Calculated properties

| crystal | case | functional | binding energy of the complex (energy cost of separating the pair) for Si<sub>Hf</sub> (q = +1) + W<sub>Hf</sub> (q = +2) → (Si<sub>Hf</sub>-W<sub>Hf</sub>) (q = +3) [eV] | binding energy of the complex (energy cost of separating the pair) for Si<sub>Hf</sub> (q = 0) + W<sub>Hf</sub> (q = +2) → (Si<sub>Hf</sub>-W<sub>Hf</sub>) (q = +2) [eV] | binding energy of the complex (energy cost of separating the pair) for Si<sub>Hf</sub> (q = 0) + W<sub>Hf</sub> (q = +1) → (Si<sub>Hf</sub>-W<sub>Hf</sub>) (q = +1) [eV] | binding energy of the complex (energy cost of separating the pair) for Si<sub>Hf</sub> (q = 0) + W<sub>Hf</sub> (q = 0) → (Si<sub>Hf</sub>-W<sub>Hf</sub>) (q = 0) [eV] | binding energy of the complex (energy cost of separating the pair) for Si<sub>Hf</sub> (q = -1) + W<sub>Hf</sub> (q = 0) → (Si<sub>Hf</sub>-W<sub>Hf</sub>) (q = -1) [eV] | binding energy of the complex (energy cost of separating the pair) for Si<sub>Hf</sub> (q = -1) + W<sub>Hf</sub> (q = -1) → (Si<sub>Hf</sub>-W<sub>Hf</sub>) (q = -2) [eV] |
|---|---|---|---|---|---|---|---|---|
| baddeleyite-type HfO<sub>2</sub> | Si atom occupying a Hf lattice site neighboring a W atom occupying a Hf lattice site (SiHf–WHf) | PBE0 | 0.33 | 0.81 | 0.44 | 0.05 | 0.03 | 0.03 |